DFT results

r²SCAN run on Er5Pt3 in P63/mcm, (0001) surface finished: work function = 2.93 eV
PBE run on Ni3Be in Pm-3m, no. 221, (111) face finished: work function = 4.93 eV
r²SCAN run on Heusler MgPd2Sb, (111) face finished: work function = 4.75 eV
PBE run on Cs2LiPt3Ga4 in I4/mmm, no. 139, (001) face finished: work function = 1.50 eV
r2SCAN+rVV10 run on KLaPt4 in R-3m, no. 166, (0001) face finished: work function = 2.37 eV
r2SCAN+rVV10 run on CaNiGe in Pnma, no. 62, (101) face, no spin finished: work function = 2.58 eV
r²SCAN run on A15 Mo3Sn in Pm-3n, (100) surface finished: work function = 4.26 eV
r²SCAN run on KWO3 in Pm-3m, no. 221, (110) face finished: work function = 3.56 eV
r²SCAN run on AcPdSi3 in I4mm, no. 107, (100) face finished: work function = 3.58 eV
r2SCAN+rVV10 run on CaHfIr2 in Cmcm, no. 63, (010) face finished: work function = 3.29 eV
r2SCAN+rVV10 run on CaAu2 in Imma, no. 74, (010) face finished: work function = 2.62 eV
PBE run on BaAu2Ge2 in I4/mmm, (112) surface finished: work function = 3.66 eV
r²SCAN run on MgAl3C3 in P63/mmc, (10-12) surface finished: work function = 4.05 eV
PBE run on ZrCd3 in Pm-3m, (111) surface finished: work function = 3.88 eV
r²SCAN run on Tm2AlSi2 in Immm, no. 71, (010) face finished: work function = 4.36 eV
PBE run on Y3Pb in Pm-3m, no. 221, (111) face finished: work function = 3.44 eV
r2SCAN+rVV10 run on LuZrSb in I4/mmm, (001) surface finished: work function = 2.74 eV
r2SCAN+rVV10 run on WAlB MAB phase, (111) face finished: work function = 4.48 eV
r2SCAN+rVV10 run on Pa2SbTe in Fm-3m, no. 225, (111) face finished: work function = 3.49 eV
r²SCAN run on FeB-type YNi in Pnma, (100) surface, no spin finished: work function = 2.56 eV
r2SCAN+rVV10 run on ThCoGa4 in Cmcm, (010) surface, no spin finished: work function = 4.32 eV
r²SCAN run on full-Heusler Co2TaSn, (110) face finished: work function = 4.69 eV
PBE run on AcO in Fm-3m, (311) surface finished: work function = 2.38 eV
PBE run on rock-salt LaO, (311) face finished: work function = 2.43 eV